Computed values

crystal, symmetry, method, remark, alloy formation enthalpy from the Pmm2 parent compounds In₂Ga₃P₃Se₃ and In₂Ga₃P₃Te₃ [meV per atom]
orthorhombic In₂Ga₃P₃TeSe₂, Pmm2, HSE, doubtful: it includes the strain energy of another functional's geometry, -7.765